Calculated properties

K2Cr2AsSe6 (C2/m) was studied in r2SCAN+rVV10, where its As 4p PDOS per atom integrated over occupied states equals 2.7, its Se 4p PDOS per atom integrated over occupied states equals 4.7 and its centre of gravity of the occupied Se 4p states with respect to the top of the valence band equals -2.55 eV. orthorhombic CoDySi (Pnma, No. 62) was studied in r2SCAN, where its Dy 5d PDOS per atom integrated over occupied states equals 2.4, its centre of gravity of the occupied Dy 5d states with respect to the Fermi energy equals -2.58 eV, its Co 3d PDOS per atom integrated over occupied states equals 7.9, its centre of gravity of the occupied Co 3d states with respect to the Fermi energy equals -1.91 eV, its Si 3p PDOS per atom integrated over occupied states equals 3.0 and its centre of gravity of the occupied Si 3p states with respect to the Fermi energy equals -3.02 eV. Within r2SCAN+rVV10, monoclinic PaAg<sub>2</sub>Na<sub>2</sub>Te<sub>4</sub> (C2/m, No. 12) is found to have an Ag 4d PDOS per atom integrated over occupied states of 9.9, a centre of gravity of the occupied Ag 4d states with respect to the top of the valence band of -4.61 eV, a Pa 6d PDOS per atom integrated over occupied states of 2.6, a Pa 5f PDOS per atom integrated over occupied states of 1.9, a centre of gravity of the occupied Pa 5f states with respect to the top of the valence band of -0.69 eV and a Te 5s PDOS per atom integrated over occupied states of 1.7. Within r2SCAN+rVV10, orthorhombic C<sub>3</sub>H<sub>10</sub>Cd<sub>2</sub>N<sub>2</sub>Se<sub>2</sub> (Cmc2<sub>1</sub>, No. 36) is found to have a N 2p PDOS per atom integrated over occupied states of 4.0, a centre of gravity of the occupied N 2p states with respect to the top of the valence band of -5.48 eV, a H 1s PDOS per atom integrated over occupied states of 0.6, a centre of gravity of the occupied H 1s states with respect to the top of the valence band of -5.92 eV, a Cd 4d PDOS per atom integrated over occupied states of 10 and a centre of gravity of the occupied Cd 4d states with respect to the top of the valence band of -7.27 eV. Within r2SCAN, tetragonal Ir<sub>2</sub>Y<sub>5</sub>Ge (I4/mcm, No. 140) is found to have an Y 4d PDOS per atom integrated over occupied states of 2.0, a centre of gravity of the occupied Y 4d states with respect to the Fermi energy of -2.16 eV, an Ir 5d PDOS per atom integrated over occupied states of 8.1, a centre of gravity of the occupied Ir 5d states with respect to the Fermi energy of -2.71 eV, a Ge 4s PDOS per atom integrated over occupied states of 1.4 and a centre of gravity of the occupied Ge 4s states with respect to the Fermi energy of -8.33 eV. BaSrAuSi3 (Fmmm) was studied in r2SCAN, where its Ba 5p PDOS per atom integrated over occupied states equals 6.0, its centre of gravity of the occupied Ba 5p states with respect to the Fermi energy equals -13.41 eV, its Au 5d PDOS per atom integrated over occupied states equals 9.7, its centre of gravity of the occupied Au 5d states with respect to the Fermi energy equals -5.21 eV, its Si 3p PDOS per atom integrated over occupied states equals 3.4 and its centre of gravity of the occupied Si 3p states with respect to the Fermi energy equals -2.86 eV. Within r2SCAN, orthorhombic Sn<sub>3</sub>Ba<sub>2</sub>Ge (Pmm2, No. 25) is found to have a Ba 5p PDOS per atom integrated over occupied states of 6.0, a centre of gravity of the occupied Ba 5p states with respect to the Fermi energy of -13.93 eV, a Sn 5s PDOS per atom integrated over occupied states of 1.5, a centre of gravity of the occupied Sn 5s states with respect to the Fermi energy of -7.22 eV, a Sn 5p PDOS per atom integrated over occupied states of 3.1 and a centre of gravity of the occupied Sn 5p states with respect to the Fermi energy of -2.40 eV. Within r2SCAN, monoclinic Co<sub>2</sub>La<sub>2</sub>Ge<sub>2</sub>N (C2/m, No. 12) is found to have a La 5d PDOS per atom integrated over occupied states of 2.0, a centre of gravity of the occupied La 5d states with respect to the Fermi energy of -2.67 eV, a La 4f PDOS per atom integrated over occupied states of 0.2, a centre of gravity of the occupied La 4f states with respect to the Fermi energy of -1.94 eV, a Co 3d PDOS per atom integrated over occupied states of 7.7 and a centre of gravity of the occupied Co 3d states with respect to the Fermi energy of -2.23 eV. orthorhombic LaLiGe<sub>2</sub> (Pnma, No. 62) was studied in r2SCAN, where its La 5d PDOS per atom integrated over occupied states equals 2.2, its centre of gravity of the occupied La 5d states with respect to the Fermi energy equals -2.45 eV, its La 4f PDOS per atom integrated over occupied states equals 0.2, its centre of gravity of the occupied La 4f states with respect to the Fermi energy equals -1.71 eV, its Ge 4s PDOS per atom integrated over occupied states equals 1.4 and its centre of gravity of the occupied Ge 4s states with respect to the Fermi energy equals -8.66 eV. monoclinic C<sub>17</sub>H<sub>11</sub>IN<sub>6</sub> (Cc, No. 9) was studied in r2SCAN+rVV10, where its I 5p PDOS per atom integrated over occupied states equals 5.8 and its centre of gravity of the occupied I 5p states with respect to the top of the valence band equals -0.20 eV. orthorhombic GaIr<sub>2</sub>YB (Cmcm, No. 63) was studied in r2SCAN, where its Ga 4p PDOS per atom integrated over occupied states equals 2.4, its centre of gravity of the occupied Ga 4p states with respect to the Fermi energy equals -3.53 eV, its B 2p PDOS per atom integrated over occupied states equals 2.3 and its centre of gravity of the occupied B 2p states with respect to the Fermi energy equals -3.83 eV. Sc6RhCu5 (Cmmm) was studied in r2SCAN, where its Sc 3d PDOS per atom integrated over occupied states equals 1.9, its centre of gravity of the occupied Sc 3d states with respect to the Fermi energy equals -2.00 eV, its Rh 4d PDOS per atom integrated over occupied states equals 8.4, its centre of gravity of the occupied Rh 4d states with respect to the Fermi energy equals -2.78 eV, its Cu 3d PDOS per atom integrated over occupied states equals 9.7 and its centre of gravity of the occupied Cu 3d states with respect to the Fermi energy equals -3.35 eV.